Computed values

Crystal; Space group; Case; observed; Functional; Remark; Result
Li₂Zr₆Ta₃C₆O₆; C2/m, monoclinic; (001) surface; -; DFT (r2SCAN); -; E_vac − EF 2.10 eV
HgGa2Se2; R-3m; (0001) surface; -; the study of adsorption in HSE06+D4 (starting from r2SCAN+rVV10's structures); -; adsorption energy E_ads of CO calculated using HSE06 with the D4 dispersion correction -0.17 eV
yttrium scandium oxide Y₃Sc₇O₁₄; Cm, monoclinic; -; -; DFT-PBEsol; -; average volume per atom 11.4 Å3/atom
barium silver iodide Ba₄AgI₃; P2/c, monoclinic; -; -; r2SCAN+rVV10; -; ΔEf -1.23 eV per atom
barium bismuth oxide BaBi₂O₄; C2/c, monoclinic; (201̄) surface; -; r2SCAN+U; -; surface formation energy 0.31 J/m²
La₂ON; I4₁/amd, tetragonal; -; -; r2SCAN+rVV10; -; "theoretical density 7.25 g/cm³; energy above the convex hull of competing phases 12 meV per atom; cohesive energy per atom 6.46 eV per atom; density of states at the Fermi level 0.29 per eV per atom"
CsNi3B3; Cmcm; -; -; DFT (r2SCAN); -; total magnetic moment per atom 0.00 Bohr magnetons per atom
Mg₂S₂Cl₃; P1̄, triclinic; -; -; DFT (r2SCAN); -; calculated band gap Eg 2.37 eV
Ti₂TaO₂N; P3₁21, trigonal; -; -; DFT (r2SCAN); -; calculated band gap Eg 0.00 eV
MgNiGa₂(BO₃)₄; P1̄, triclinic; -; -; DFT (r2SCAN); -; "theoretical density 4.44 g/cm³; energy above the convex hull of competing phases 65 meV per atom; cohesive energy per atom 5.75 eV per atom"
bismuth oxide Bi₂O₃; P4̄, tetragonal; -; Bi2O3 (β, tetragonal, P-421c): band gap 2.58 eV; hybrid DFT (HSE06); -; calculated Eg (direct) 0.74 eV
Sr₄O₃(O₂); P4/mmm, tetragonal; (001) surface; -; DFT (r2SCAN); -; surface formation energy 0.35 J/m²
La-Pt-Au compound LaPt₂Au₃; Imm2, orthorhombic; (011) surface; -; DFT (LDA); -; surface formation energy 1.51 J/m²
gold tantalum tungsten oxide AuTaWO₆; C222₁, orthorhombic; -; -; DFT (r2SCAN); -; total magnetic moment per atom 0.00 Bohr magnetons per atom
Cu₁₅Al₁₆RhTe₁₆S₁₆; P1, triclinic; -; -; B3LYP; the magnetic order is undecided; "largest atomic magnetic moment 1.28 Bohr magnetons; volume magnetization μ0M 0.02 T"
Mo2GaB2; I-4m2; (001) surface, slab: large; -; the study of adsorption in BEEF-vdW (on RPBE's structures); -; σ(E_ads) of CO from the BEEF-vdW ensemble 0.15 eV